First-principles data

1. columnar-ordered Y-substituted wurtzite AlN (Y on 16.7% of cation sites, filled columns parallel to the c axis), supercell of Al40Y8N48, σ_ij = 0 for all components: r2SCAN+rVV10 (remark: this method missed its lab check) high-frequency relative permittivity ε_∞ perpendicular to c 4.74, out-of-plane optical dielectric constant (parallel to c) 4.76
2. Zn/Hf co-substituted wurtzite AlN with cation-site fractions of 8.33% Zn and 8.33% Hf, (0001) film, equibiaxial strain 0%, one SQS realization, cell contents Al40Zn4Hf4N48: LDA (remark: the same calculation in r2SCAN+rVV10 missed its lab check) high-frequency relative permittivity ε_∞ perpendicular to c 4.94, out-of-plane optical dielectric constant (parallel to c) 5.26